EAM (force field) run on WPt2Cu (space group P4/mmm) finished: modulus of rigidity (Hill average) = 47.88 GPa, Young's modulus (Voigt–Reuss–Hill average) = 132.4 GPa, C11 = 291.3 GPa, C12 = 104.4 GPa, C13 = 170.7 GPa, C33 = 216.3 GPa
MACE-MPA-0 (machine-learned potential) run on HfZrGeN (space group P-6m2) finished: modulus of rigidity (Hill average) = 68.88 GPa, Young's modulus (Voigt–Reuss–Hill average) = 181.7 GPa, C11 = 240.1 GPa, C12 = 124.5 GPa, C13 = 135.4 GPa, C33 = 232.5 GPa
SevenNet-0 (machine-learned potential) run on TaTi3CN3 (space group P-6m2) finished: modulus of rigidity (Hill average) = 44.94 GPa, Young's modulus (Voigt–Reuss–Hill average) = 126.2 GPa, Hill-averaged Poisson ratio = 0.405
SevenNet-0 (machine-learned potential) run on Zr3Nb3Ir2 (space group Pmm2) finished: modulus of rigidity (Hill average) = 35.51 GPa, Young's modulus (Voigt–Reuss–Hill average) = 99.97 GPa, Hill-averaged Poisson ratio = 0.407, longitudinal sound speed in the polycrystalline material = 4.656 km/s, shear sound speed (polycrystalline) = 1.839 km/s, Debye temperature from elastic constants = 234.5 K
GGA-PBEsol run on RbK2LuBr6 (space group R3) finished: modulus of rigidity (Hill average) = 4.50 GPa, Young's modulus (Voigt–Reuss–Hill average) = 12.16 GPa, C11 = 21.77 GPa, C12 = 13.71 GPa, C13 = 10.39 GPa, C33 = 14.50 GPa
GGA-PBEsol run on Ag2ZnSiTe4 (space group I-42m) finished: modulus of rigidity (Hill average) = 16.58 GPa, Young's modulus (Voigt–Reuss–Hill average) = 44.81 GPa, C11 = 62.61 GPa, C12 = 41.74 GPa, C13 = 44.14 GPa, C33 = 67.97 GPa
PET-OMat-S (machine-learned potential) run on ScBrI2 (space group P21/m) (remark: doubtful: it relaxed to a cell whose proportions differ from the given one's by over 8%) finished: modulus of rigidity (Hill average) = 2.72 GPa, Young's modulus (Voigt–Reuss–Hill average) = 6.78 GPa, Hill-averaged Poisson ratio = 0.247, longitudinal sound speed in the polycrystalline material = 1.592 km/s, shear sound speed (polycrystalline) = 0.923 km/s, Debye temperature from elastic constants = 83.19 K
GGA-PBEsol run on Zn3BiI3 (space group Pm) finished: modulus of rigidity (Hill average) = 9.28 GPa, Young's modulus (Voigt–Reuss–Hill average) = 23.67 GPa, Hill-averaged Poisson ratio = 0.275, longitudinal sound speed in the polycrystalline material = 2.355 km/s, shear sound speed (polycrystalline) = 1.311 km/s